Calculated properties

Q: What does PBEsol on r2SCAN+rVV10 geometries give for RP-phase Sr3Ti2O7 co-doped with 2 K at the Sr site and 2 Ta at the Ti site per 2 f.u. (lowest arrangement found, stress-free, space group C2, the ideal Ruddlesden-Popper cell's axes a ≤ b) (remark: not checked against measurements)?
A: The mean Born effective charge of K along a is 1.11 e, the mean Born effective charge of K along b is 1.11 e, the mean Born effective charge of K along c is 1.39 e, the mean Born effective charge of Sr along a is 2.47 e, the mean Born effective charge of Sr along b is 2.47 e and the mean Born effective charge of Sr along c is 2.64 e.

Task: estimate the PBEsol on r2SCAN+rVV10 geometries result for the perovskite polymorph of KNbO3 (epitaxial (001) film, -3% in-plane biaxial strain, P4mm symmetry, axes apc ≤ bpc) (remark: not checked against measurements).
Answer: mean Born effective charge of K along a 1.15 e, mean Born effective charge of K along b 1.15 e, mean Born effective charge of K along c 1.22 e, mean Born effective charge of Nb along a 8.80 e, mean Born effective charge of Nb along b 8.80 e and mean Born effective charge of Nb along c 5.83 e